Formula	Space group	System	Method	Result	measured
BaAuO$_{2}$Br	Ama2	compare: mixture	DFT (LDA)	DFT-LDA atomic volume 20.69 Å³/atom; LDA-calculated formation enthalpy ΔH$_{f}$ at 0 K -1.397 eV/atom	-
Th$_{2}$(CN$_{2}$)N$_{2}$	P$\bar{3}$m1	-	r2SCAN+rVV10	density ρ 7.77 g/cm³; energy of cohesion 7.16 eV/atom	-
Li2Fe2(PO4)(P2O7)	P1	-	r2SCAN+U	heat of formation -2.32 eV/atom	-
KBiCdO$_{4}$	P2$_{1}$/m	-	r2SCAN+rVV10	heat of formation -1.31 eV/atom	-
Cs$_{2}$ZrTe$_{3}$	C2/m	-	DFT-PBE	density ρ 3.96 g/cm³; energy of cohesion 3.51 eV/atom	-
ReOCl$_{3}$	P4$_{2}$/mnm	-	r2SCAN+rVV10	shear modulus 23 GPa; Young's modulus E 56 GPa	-
TaPt$_{3}$	Pm$\bar{3}$m	-	DFT-PBE	shear modulus 65 GPa; Young's modulus E 180 GPa	-
TiRhGa	P6$_{3}$/mmc	-	DFT-r2SCAN	density ρ 8.42 g/cm³; ΔE vs. competing phases 20 meV atom⁻¹; energy of cohesion 5.11 eV/atom; total DOS at the Fermi energy 0.55 per eV per atom	-
Pb$_{2}$SnF$_{6}$	Imm2	-	DFT-r2SCAN	total magnetic moment per atom 0.00 μ_B/atom	-
Sr$_{3}$Fe$_{2}$O$_{6}$	Imm2	-	r2SCAN+U	heat of formation -2.47 eV/atom	Sr3Fe2O6 (I4/mmm): formation enthalpy = -684.6 kcal/mol, or -2.699 eV/atom (298 K)
ReMn6Ir6	Immm	-	DFT-r2SCAN	density ρ 15.43 g/cm³; ΔE vs. competing phases 46 meV atom⁻¹; energy of cohesion 5.76 eV/atom; total DOS at the Fermi energy 0.59 per eV per atom	-
Mg$_{3}$Br$_{4}$Cl$_{2}$	C2/m	-	r2SCAN+rVV10	mean atomic volume 25.2 Å³/atom	-
Li$_{2}$Sc$_{2}$CS$_{2}$	R$\bar{3}$m	-	DFT-r2SCAN	density ρ 2.89 g/cm³; ΔE vs. competing phases 88 meV atom⁻¹; energy of cohesion 4.98 eV/atom	-
K$_{6}$Tl$_{2}$Pb$_{7}$	P1	-	DFT-HSE06	calculated band gap 0.47 eV	-
YCoB$_{4}$	Cmmm	-	DFT-r2SCAN	total magnetic moment per atom 0.00 μ_B/atom	-
Ag2AlBS4	I-4	-	DFT-r2SCAN	density ρ 4.25 g/cm³; ΔE vs. competing phases 27 meV atom⁻¹; energy of cohesion 4.03 eV/atom	-